[r2SCAN] In₅CuLa₆ in Cmmm: spectral width of the hyperbolic regime = 0.00 eV, absorptive part ε2 of the interband dielectric function averaged from 800 to 2500 nm = 35
[r2SCAN] Zn₉Cu₂Mg in P6/mmm: Cu NQCC (absolute value) = 8.42 MHz, highest NQR transition frequency for Cu = 4.21 MHz
[r2SCAN] Be₂ZnSrF₈ in C2/m: mh* (∥ b) = 11 m_e, a-axis hole effective mass = 25 m_e
[r²SCAN+U] La₃Mn₄CmO₁₂ in Pm: mean atomic volume = 12 Å3/atom